DFT results

Interstitial Ti in monoclinic HfO2 in P21/c (charge -1, spin 1/2, about C1 symmetry, nucleus: O with 4 Hf at 2.12 to 2.24 Å, 4.53 Å from the atom with the most spin) was studied in HSE, where its smallest-magnitude principal value of the ¹⁷O hyperfine tensor equals -3.25 MHz, its oxygen-17 hyperfine interaction tensor eigenvalue with the middle absolute value equals -3.80 MHz, its ¹⁷O principal hyperfine coupling constant (largest in magnitude) equals -8.21 MHz and its A<sub>iso</sub>^core(¹⁷O) equals 0.72 MHz.
The As<sub>Si</sub>–F<sub>i</sub> complex in alpha-quartz O<sub>2</sub>Si (charge +1, spin 1/2, about C1 symmetry, nucleus: O with 1 As at 1.68 Å and 1 Si at 1.68 Å, 2.38 Å from the atom with the most spin) was studied in HSE, where its smallest-magnitude principal value of the ¹⁷O hyperfine tensor equals 5.74 MHz, its oxygen-17 hyperfine interaction tensor eigenvalue with the middle absolute value equals 6.05 MHz, its ¹⁷O principal hyperfine coupling constant (largest in magnitude) equals -16.9 MHz and its A<sub>iso</sub>^core(¹⁷O) equals 6.01 MHz.